| crystal | case | theory | remark | transition-state energy (relative to the separated reactants) [eV] | activation barrier (from the adsorbed state) [eV] | shift of the transition-state energy by the inhibitor (inhibited less uninhibited surface, each at its best site) [eV] |
|---|---|---|---|---|---|---|
| amorphous SiO2 surface bearing 4.1 OH groups per nm² | reaction O-H* + RuO4 → O-RuO3(OH)* at a full inhibitor layer of octylphosphonic acid (bound by OctPO3H2 + OH* → PC8H18O3* + H2O; 4.1 per nm²), less one molecule per cell,, 1.45 nm² cell | rev-vdW-DF2//r2SCAN+rVV10 | not checked against measurements; an unconfirmed saddle; one patch of a glass that a learned potential made; the reference layer relaxed to a lower form; the slab has a lower form | 1.07 | 1.54 | 0.36 |